Computed values

DFT-LDA predicts that In3Ga3Sb5As (Cm) has an energy of mixing from InGaSb2 and InGaAs2 in the R3m structure of -4.135 meV/atom.
MACE-MPA-0+D3(BJ) (machine-learned potential) gives a neutral tellurium-on-selenium antisite defect (Te_{Se}) (site 3 of 3) in In₂Ga₂Se₃Te (P3m1) (32 atoms per supercell, pure elements as reference) a formation energy of 0.4 eV.